InMg₂CuS₄ (I4̄2m, tetragonal) by r2SCAN+rVV10 → V/N 21.7 A^3/atom
Sc₅Ge₂Se₂ (Cmce, orthorhombic) by r2SCAN+rVV10 → elongation of the equilibrium crystal habit 1, Wulff shape flatness 1.584, proportion of the equilibrium particle surface occupied by the dominant facet type 37 %, surface energy weighted by Wulff facet area fractions 1.11 J m⁻², formation energy E_f of 5 nm NPs -1.125 eV per atom, sphericity of the equilibrium crystal shape 0.90